Calculated properties

r2SCAN shifted to the HSE06 gap run on orthorhombic InCsO2 in Pna21 finished: refractive index n along [100] at λ = 589 nm = 1.86, refractive index at 589 nm for light polarized along b = 1.90, refractive index at 589 nm for light polarized along c = 1.88
r2SCAN shifted to the HSE06 gap run on Na4ScNp3S8 in R-3m finished: ordinary refractive index at 589 nm = 3.31, refractive index at 589 nm for light polarized along c = 2.33
r2SCAN shifted to the HSE06 gap+SOC run on Cs3Pb2(CO3)3I in C2/m finished: refractive index at 589 nm for light polarized almost perpendicular to the bc plane = 1.77, refractive index at 589 nm for light polarized along b = 1.82, RI at 589 nm (6° from the c axis) = 1.89
r2SCAN shifted to the HSE06 gap+SOC run on rhombohedral BaTlTeBr in R-3m finished: ordinary refractive index at 589 nm = 2.92, refractive index at 589 nm for light polarized along c = 2.80
r2SCAN+rVV10 shifted to the HSE06 gap run on tetragonal AuI in P42/ncm finished: ordinary refractive index at 589 nm = 2.82, refractive index at 589 nm for light polarized along c = 2.87
r2SCAN+rVV10 shifted to the HSE06 gap run on monoclinic Rb2H2Te in C2/c finished: RI at 589 nm (32° from the c axis) = 1.95, refractive index at 589 nm for light polarized along b = 1.99, real part of the refractive index at 589 nm with the electric field 53° off the a axis = 1.99
r2SCAN+U shifted to the HSE06 gap run on monoclinic NiCsO2 in C2/c finished: refractive index at 589 nm for light polarized along b = 1.64, real part of the refractive index at 589 nm with the electric field 34° off the a axis = 1.95, RI at 589 nm (19° from the c axis) = 2.27
r2SCAN+rVV10 shifted to the HSE06 gap run on triclinic C11H11N3O4 in P-1 finished: real part of the refractive index at 589 nm with the electric field 5° off the a axis = 1.61, RI at 589 nm (24° from the c axis) = 1.98, refractive index for 589 nm light polarised at an angle of 21° to the b-axis = 2.03
r2SCAN+rVV10 shifted to the HSE06 gap run on LaPuO2Br2 in P4mm finished: ordinary refractive index at 589 nm = 2.12, refractive index at 589 nm for light polarized along c = 2.05
r2SCAN+rVV10 shifted to the HSE06 gap run on monoclinic C6H6Li2O6 in C2/m finished: refractive index at 589 nm for light polarized along b = 2.05, RI at 589 nm (28° from the c axis) = 2.10, real part of the refractive index at 589 nm with the electric field 54° off the a axis = 2.26
r2SCAN+rVV10 shifted to the HSE06 gap run on C12H10ClF3O3 in P-1 finished: refractive index at 589 nm for light polarized almost perpendicular to the bc plane = 1.55, RI at 589 nm (40° from the c axis) = 1.76, refractive index for 589 nm light polarised at an angle of 28° to the b-axis = 1.92
r2SCAN+rVV10 shifted to the HSE06 gap run on monoclinic Bi4ScPaCa2 in P2/m finished: refractive index n along [100] at λ = 589 nm = 2.93, refractive index at 589 nm for light polarized along b = 3.57, refractive index n for 589 nm light polarised normal to (001) = 3.51
r2SCAN shifted to the HSE06 gap run on Ba2PbAs2O6 in R-3m finished: ordinary refractive index at 589 nm = 2.14, refractive index at 589 nm for light polarized along c = 2.08
r2SCAN shifted to the HSE06 gap run on tetragonal Bi2SmO4Cl in P4/mmm finished: ordinary refractive index at 589 nm = 2.34, refractive index at 589 nm for light polarized along c = 2.25
r2SCAN shifted to the HSE06 gap run on Li5AlO4 in Pbca finished: refractive index n along [100] at λ = 589 nm = 1.62, refractive index at 589 nm for light polarized along b = 1.61, refractive index at 589 nm for light polarized along c = 1.62
r2SCAN+rVV10 shifted to the HSE06 gap run on monoclinic C15H17NO5S2 in P21 finished: real part of the refractive index at 589 nm with the electric field 38° off the a axis = 1.69, refractive index at 589 nm for light polarized along b = 1.79, RI at 589 nm (28° from the c axis) = 2.06
r2SCAN shifted to the HSE06 gap run on Rb2F3 in Cmc21 finished: refractive index n along [100] at λ = 589 nm = 1.43, refractive index at 589 nm for light polarized along b = 2.72, refractive index at 589 nm for light polarized along c = 1.49
r2SCAN+rVV10 shifted to the HSE06 gap run on C14H12CoF2O6 in P21/c finished: RI at 589 nm (20° from the c axis) = 1.47, refractive index at 589 nm for light polarized along b = 1.74, real part of the refractive index at 589 nm with the electric field 30° off the a axis = 1.81
r2SCAN shifted to the HSE06 gap run on monoclinic RhLi2Cl6 in P21/c finished: RI at 589 nm (24° from the c axis) = 1.91, real part of the refractive index at 589 nm with the electric field 56° off the a axis = 2.35, refractive index at 589 nm for light polarized along b = 2.51
r2SCAN+U shifted to the HSE06 gap run on tetragonal ZrCrBa2O6 in I4/mmm finished: ordinary refractive index at 589 nm = 2.44, refractive index at 589 nm for light polarized along c = 2.20
r2SCAN+rVV10 shifted to the HSE06 gap run on monoclinic TiCr2O8 in C2/c finished: refractive index at 589 nm for light polarized almost perpendicular to the bc plane = 2.15, refractive index at 589 nm for light polarized along b = 2.34, RI at 589 nm (8° from the c axis) = 2.36
r2SCAN shifted to the HSE06 gap run on tetragonal CoK2CsO2 in I4/mmm finished: ordinary refractive index at 589 nm = 2.12, refractive index at 589 nm for light polarized along c = 1.87
r2SCAN+rVV10 shifted to the HSE06 gap run on CrSeS in P-6m2 finished: ordinary refractive index at 589 nm = 4.31, refractive index at 589 nm for light polarized along c = 3.67
r2SCAN+U+rVV10 shifted to the HSE06 gap run on C4H12CoO9 in Cc finished: real part of the refractive index at 589 nm with the electric field 39° off the a axis = 1.58, refractive index at 589 nm for light polarized along b = 1.68, RI at 589 nm (33° from the c axis) = 1.71